Calculated properties

| formula | system | method | remark | result |
|---|---|---|---|---|
| gas-phase reaction La(OiPr)3 + H2O → La(OH)(OiPr)2 + iPrOH | - | transition-state theory on ωB97M(2)//PBE0-D3(BJ) | not checked against measurements; the saddle lies below the separated products; the reactants first form a complex; the barrier from the reactants' complex may be much higher | log10(k_obs/s⁻¹) under pseudo-first-order conditions, 100 Pa co-reactant, 400 °C 6.8 |
| gas-phase reaction PCl3 + H2O → PCl2(OH) + HCl | - | transition-state theory on CCSD(T)//PBE0-D3(BJ) | not checked against measurements; the barrier from the reactants' complex may be much higher | log10(k_obs/s⁻¹) under pseudo-first-order conditions, 100 Pa co-reactant, 200 °C -18.0; log10(k_obs/s⁻¹) under pseudo-first-order conditions, 100 Pa co-reactant, 300 °C -14.4; log10(k_obs/s⁻¹) under pseudo-first-order conditions, 100 Pa co-reactant, 400 °C -11.8 |
| gas-phase reaction Ir(thd)(CO)2 + H2 → IrH(CO)2 + Hthd | thd: 2,2,6,6-tetramethyl-3,5-heptanedionato | transition-state theory on PBE0-D3(BJ) | not checked against measurements; the saddle lies below the separated products; oxidative addition wasn't searched | log10(k_obs/s⁻¹) under pseudo-first-order conditions, 100 Pa co-reactant, 200 °C -9.1; log10(k_obs/s⁻¹) under pseudo-first-order conditions, 100 Pa co-reactant, 300 °C -6.7; log10(k_obs/s⁻¹) under pseudo-first-order conditions, 100 Pa co-reactant, 400 °C -5.0 |
| gas-phase reaction B(OiPr)3 + H2O → B(OH)(OiPr)2 + iPrOH | - | transition-state theory on r2SCAN-D4//PBE0-D3(BJ) | not checked against measurements; the barrier from the reactants' complex may be much higher | log10(k_obs/s⁻¹) under pseudo-first-order conditions, 100 Pa co-reactant, 200 °C -7.0; log10(k_obs/s⁻¹) under pseudo-first-order conditions, 100 Pa co-reactant, 300 °C -5.3; log10(k_obs/s⁻¹) under pseudo-first-order conditions, 100 Pa co-reactant, 400 °C -4.2 |
| gas-phase reaction Pt(acac)2 + HF → PtF(acac) + Hacac | acac: acetylacetonato | transition-state theory on ωB97M-V//PBE0-D3(BJ) | not checked against measurements; the saddle lies below the separated products; a lower saddle may have been missed; the barrier from the reactants' complex may be much higher | log10(k_obs/s⁻¹) under pseudo-first-order conditions, 100 Pa co-reactant, 200 °C -9.9; log10(k_obs/s⁻¹) under pseudo-first-order conditions, 100 Pa co-reactant, 300 °C -6.3; log10(k_obs/s⁻¹) under pseudo-first-order conditions, 100 Pa co-reactant, 400 °C -4.3 |
| gas-phase reaction BaCp2 + H2O → BaCp(OH) + CpH | - | transition-state theory on r2SCAN-D4//PBE0-D3(BJ) | not checked against measurements; the saddle lies below the separated products; the barrier from the reactants' complex may be much higher | log10(k_obs/s⁻¹) under pseudo-first-order conditions, 100 Pa co-reactant, 200 °C 1.5; log10(k_obs/s⁻¹) under pseudo-first-order conditions, 100 Pa co-reactant, 300 °C 1.7; log10(k_obs/s⁻¹) under pseudo-first-order conditions, 100 Pa co-reactant, 400 °C 1.8 |
| gas-phase reaction TiEt4 + HF → TiEt3F + C2H6 | - | transition-state theory on r2SCAN-D4//ωB97M-V | not checked against measurements; the reactants first form a complex; the barrier from the reactants' complex may be much higher | log10(k_obs/s⁻¹) under pseudo-first-order conditions, 100 Pa co-reactant, 200 °C 3.8; log10(k_obs/s⁻¹) under pseudo-first-order conditions, 100 Pa co-reactant, 300 °C 3.5; log10(k_obs/s⁻¹) under pseudo-first-order conditions, 100 Pa co-reactant, 400 °C 3.3 |
| the gas-phase reaction Ga(OEt)3 + H2O → Ga(OH)(OEt)2 + EtOH | - | transition-state theory on r2SCAN-D4//PBE0-D3(BJ) | not checked against measurements; the saddle lies below the separated products; the reactants first form a complex; the barrier from the reactants' complex may be much higher; at the collision or kT/h limit | log10(k_obs/s⁻¹) under pseudo-first-order conditions, 100 Pa co-reactant, 200 °C 7.0 |
| gas-phase reaction ZrH4 + H2S → ZrH3(SH) + H2 | - | transition-state theory on ωB97M(2)//PBE0-D3(BJ) | not checked against measurements; the reactants first form a complex; the barrier from the reactants' complex may be much higher; at the collision or kT/h limit | log10(k_obs/s⁻¹) under pseudo-first-order conditions, 100 Pa co-reactant, 200 °C 6.9 |
| gas-phase reaction Ru(acac)2(cod) + H2 → RuH(acac)(cod) + Hacac | acac: acetylacetonato, cod: 1,5-cyclooctadiene | transition-state theory on ωB97M-V | not checked against measurements; oxidative addition wasn't searched | log10(k_obs/s⁻¹) under pseudo-first-order conditions, 100 Pa co-reactant, 200 °C -6.3; log10(k_obs/s⁻¹) under pseudo-first-order conditions, 100 Pa co-reactant, 300 °C -4.5; log10(k_obs/s⁻¹) under pseudo-first-order conditions, 100 Pa co-reactant, 400 °C -3.2 |
| gas-phase reaction Sc(NMe2)3 + NH3 → Sc(NH2)(NMe2)2 + HNMe2 | - | transition-state theory on ωB97M(2)//PBE0-D3(BJ) | not checked against measurements; the saddle lies below the separated products; the reactants first form a complex; the barrier from the reactants' complex may be much higher | log10(k_obs/s⁻¹) under pseudo-first-order conditions, 100 Pa co-reactant, 400 °C 6.9 |
| gas-phase reaction Sn(NEtMe)4 + H2O → Sn(NEtMe)3(OH) + HNEtMe | - | transition-state theory on r2SCAN-D4//PBE0-D3(BJ) | not checked against measurements; the reactants first form a complex; the barrier from the reactants' complex may be much higher | log10(k_obs/s⁻¹) under pseudo-first-order conditions, 100 Pa co-reactant, 200 °C 2.9; log10(k_obs/s⁻¹) under pseudo-first-order conditions, 100 Pa co-reactant, 300 °C 2.7; log10(k_obs/s⁻¹) under pseudo-first-order conditions, 100 Pa co-reactant, 400 °C 2.5 |
| gas-phase reaction Se(OtBu)2 + H2O → Se(OH)(OtBu) + tBuOH | - | transition-state theory on CCSD(T)//PBE0-D3(BJ) | not checked against measurements; the barrier from the reactants' complex may be much higher | log10(k_obs/s⁻¹) under pseudo-first-order conditions, 100 Pa co-reactant, 200 °C -13.4; log10(k_obs/s⁻¹) under pseudo-first-order conditions, 100 Pa co-reactant, 300 °C -10.7; log10(k_obs/s⁻¹) under pseudo-first-order conditions, 100 Pa co-reactant, 400 °C -8.7 |
| gas-phase reaction BEt3 + H2O → BEt2(OH) + C2H6 | - | transition-state theory on CCSD(T)//PBE0-D3(BJ) | not checked against measurements; the barrier from the reactants' complex may be much higher | log10(k_obs/s⁻¹) under pseudo-first-order conditions, 100 Pa co-reactant, 200 °C -8.0; log10(k_obs/s⁻¹) under pseudo-first-order conditions, 100 Pa co-reactant, 300 °C -6.2; log10(k_obs/s⁻¹) under pseudo-first-order conditions, 100 Pa co-reactant, 400 °C -4.9 |
| gas-phase reaction InEt2(hmds) + H2O → InEt(hmds)(OH) + C2H6 | hmds: bis(trimethylsilyl)amido | transition-state theory on PBE0-D3(BJ) | not checked against measurements; the barrier from the reactants' complex may be much higher | log10(k_obs/s⁻¹) under pseudo-first-order conditions, 100 Pa co-reactant, 200 °C -3.6; log10(k_obs/s⁻¹) under pseudo-first-order conditions, 100 Pa co-reactant, 300 °C -2.6; log10(k_obs/s⁻¹) under pseudo-first-order conditions, 100 Pa co-reactant, 400 °C -1.9 |
| the gas-phase reaction V(OEt)4 + H2O → V(OH)(OEt)3 + EtOH | - | transition-state theory on r2SCAN-D4//PBE0-D3(BJ) | not checked against measurements; the saddle lies below the separated products; the barrier from the reactants' complex may be much higher | log10(k_obs/s⁻¹) under pseudo-first-order conditions, 100 Pa co-reactant, 200 °C 0.4; log10(k_obs/s⁻¹) under pseudo-first-order conditions, 100 Pa co-reactant, 300 °C 0.6; log10(k_obs/s⁻¹) under pseudo-first-order conditions, 100 Pa co-reactant, 400 °C 0.7 |